Computed values

H-terminated Si0.5Ge0.5(100)-(2×1) surface with one H per dimer atom, etch step (*Si)2(*SiH)GeH + H2O(g) → (*Si)(*SiH)GeH(OH) + *SiH (H2O breaking the Ge-Si back bond), initial bond lengths at one Ge site: Ge–H 1.54 Å, Ge–Si 2.40, 2.41, 2.44 Å, cell area 1.22 nm² by transition-state theory on rev-vdW-DF2//r2SCAN+rVV10 (remark: r2SCAN+rVV10 missed its lab check on barriers; one random arrangement of the alloy) → log10 of the rate of passing over the activation barrier in s⁻¹ per available site, gas reactant at 1 Torr, 25 °C -22.8, log10 of the rate of passing over the activation barrier in s⁻¹ per available site, gas reactant at 1 Torr, 250 °C -12.0, log10 of the rate of passing over the activation barrier in s⁻¹ per available site, gas reactant at 1 Torr, 600 °C -6.2, log10 of the rate constant (s⁻¹) from the adsorbed state at 25 °C -16.1, log10 of the rate constant (s⁻¹) from the adsorbed state at 250 °C -4.4
otherwise H-covered Si(111), reaction SiHCl3(g) → SiHCl2* + Cl* (dissociative adsorption) at two neighbouring top atoms (bare Si and bare Si), 1.15 nm² cell by transition-state theory on rev-vdW-DF2//r2SCAN+rVV10 (remark: r2SCAN+rVV10 missed its lab check on barriers) → log10 of the gas-surface reaction rate in s⁻¹ per free site at a reactant gas pressure of 1 Torr and 400 °C 2.8, log10 of the gas-surface reaction rate in s⁻¹ per free site at a reactant gas pressure of 1 Torr and 600 °C 2.6, log10 of the gas-surface reaction rate in s⁻¹ per free site at a reactant gas pressure of 1 Torr and 800 °C 2.5, log10 of the gas-surface reaction rate in s⁻¹ per free site at a reactant gas pressure of 1 Torr and 1000 °C 2.4, log10 of the rate constant in s⁻¹ from the adsorbed state at 400 °C 11.4, log10 of the rate constant in s⁻¹ from the adsorbed state at 600 °C 11.5